Computed values

Formula  Space group  System  Functional  Remark  Result  measured
Hf3Ge3N8  Imm2  neutral Ge monovacancy (5-fold site), 28-site supercell, all Δμ = 0 relative to the elemental phases  r²SCAN  -  defect formation enthalpy ΔH_f 3.45 eV  -
thiospinel Co3S4  -  -  GGA-PBEsol  -  near-Fermi-level density of states (DOS, window half-width ≈ 0.4 eV) 0.653 states/eV per atom  -
alpha-Ga2O3(0001) surface  R-3c  9.0 Å thick  GGA-PBEsol  -  CBM depth below vacuum 4.06 eV  Ga2O3 (C2/m): electron affinity = 4 eV
2H-WSSe  -  ultrathin sheet, 1 ML  rev-vdW-DF2  -  harmonic mean of the directional hole effective masses 0.475 mₑ  -
omega-phase Ti(11-20) surface  -  6.8 Å thick  PET-OMat-S (machine-learned potential)  -  E_surf 1.87 J/m²  Ti (phase not stated): mean surface energy = 1.69 J/m² (at melting point)
Si3CGe2  P3m1  (11-20) surface, 7.3 Å film  GGA-PBE  doubtful: it includes the strain energy of another functional's geometry  E_surf 0.53 J/m²  -
GeAsSe  Pnna  ultrathin sheet, 3-layer stack  HSE06@PBE  -  ionisation energy 6.11 eV  -
Ta2AsP(010) surface  Imm2  3.4 Å thick  GGA-PBEsol  -  CBM depth below vacuum 4.83 eV  -